formula  case  theory  remark  result
Hf(HCl)(NH2)Cp2Cl adsorbed on Hf/N-terminated HfN(100)  -  rev-vdW-DF2  an adsorbate's ring lies on the surface, and has nearly left its metal; some starts fell apart, so it may be short-lived  longest Hf-C bond length in the adsorbate 2.56 Å; longest Hf-H bond length in the adsorbate 2.12 Å; d_C–H of the adsorbed species 1.17 Å; longest Hf-Cl bond length in the adsorbate 3.03 Å; d_Cl–H of the adsorbed species 1.31 Å; d_Hf–N of the adsorbed species 2.24 Å
hydroxylated m-HfO₂(1̄11) surface (OH coverage: 2.3 nm⁻² terminal, 2.3 nm⁻² bridging)  band of the bend of OH bonded to Al and Hf (the higher in wavenumber of 2 such; one mode per cell) at the reacting site after the step O-H* + AlMe3 → O-AlMe2* + CH4, 1.3 nm² cell  PBEsol  not checked against measurements; the product may have lower forms  integrated IR absorption intensity per cell, polarised along the surface normal 78 km/mol